Computed values

At the GGA-PBE level, H4MgSr [Cmc2_1, No. 36] (at 4 GPa) shows a static permittivity of 12.

According to GLLB-SC, Zn2SSe [P3m1] has a calculated band gap of 2.6 eV.

At the MACE-MPA-0 (machine-learned potential) level, Al2GaSb3 [Cm, No. 8] (Cm order) shows an energy of formation of -0.2 eV/atom.

At the GGA-PBE level, K2Te [Fm-3m] (-0.5% biaxial strain in the (110) plane) shows a density of 2.458 g/cm³, a mean distance to the nearest neighbour of 3.554 Å, a shortest distance from Te to its first shell of neighbours of 3.554 Å, a longest distance from Te to its first shell of neighbours of 3.567 Å and a strain normal to the (110) plane of 0.388 %. When unstrained K2Te (fluorite, Fm-3m) is measured, the density is 2.52 g/cm³ (pycnometric).